Computed values

Pd<sub>6</sub>InSb in No. 123, neutral missing Sb atom, 32-atom host supercell / HISS / density of states within about 0.4 eV of the Fermi level 0.381 states/eV per atom